crystal & space group & system & theory & remark & Si Bader charge (mean of 2 atoms, 2.0 Å from defect centre) [e] & q_Bader(N) for one atom 2.4 Å from the defect center [e] & N Bader charge (mean of 2 atoms, 2.5 Å from defect centre) [e] & q_Bader(Si) for one atom 2.7 Å from the defect center [e] & N Bader charge (mean of 2 atoms, 3.1 Å from defect centre) [e] & Si Bader charge (mean of 2 atoms, 3.2 Å from defect centre) [e] \\
\hline
beta-Si3N4 & P63/m & Hf on Si's site next to a vacancy of N, charge -3, on the N site with 3 Si at 1.73 to 1.74 Å & DFT (r2SCAN) & the vacancy's electrons may be shared out unevenly & 1.66 & -2.19 & -2.19 & 2.61 & -2.33 & 3.08 \\